crystal, symmetry, case, method, result, experiment
3R-tungsten disulfide, "R3m, no. 160", -, hybrid DFT (HSE06), computed minimum direct band gap 2.365 eV, "smallest direct gap = 2.06 eV (3R, 77 K, A exciton transition energy, exciton binding not added)"
Ni₅Co₄Fe₂Mn, "Pmmm, no. 47", P = 4 GPa, r²SCAN+rVV10, magnetic moment 1.61 μ_B/atom, -